Simulation summary

r2SCAN meta-GGA predicts that NbMoSiC3 [No. 156] (P3m1 order with 43% unlike pairs) (remark: doubtful: a label or description may not fit the structure that was computed) has a density of states within about 0.4 eV of the Fermi level of 0.523 states/eV per atom and an energy relative to the P3m1 order with 14% unlike pairs of 16.70 meV/atom.

HSE06 hybrid DFT predicts that Rb4HClBr2 [No. 10] has a calculated band gap of 4.68 eV.

HSE06+D3(BJ) gives C4S6 [No. 14] a calculated smallest direct gap of 2.341 eV and a hole mass (harmonic mean over directions) of 1.816 m_e.

r2SCAN meta-GGA predicts that PbSnSTe [No. 160] has a lattice constant a of 4.365 Å, a lattice constant c of 42.66 Å, a density of 6.874 g/cm³ and a mean distance to the nearest neighbour of 3.051 Å.

rSCAN gives SrSiO3 [No. 221] (-1.5% biaxial strain in the (001) plane, other dimensions held) an energy relative to the unstrained cell of 7.963 meV/atom and a mean in-plane stress, positive in tension of -8.601 GPa.

PET-OMAD-S (machine-learned potential) gives Ta3MoC4 [No. 139] a lowest optical phonon at the zone centre (negative if imaginary) of -112.6 cm⁻¹.

LDA+SOC gives Cd3MnS3Se [No. 123] (remark: not the ground state) a magnetic moment of 0.61 μB per atom.

rev-vdW-DF2 gives TlSeS [No. 14] (at 3 GPa) a calculated band gap of 0.20 eV.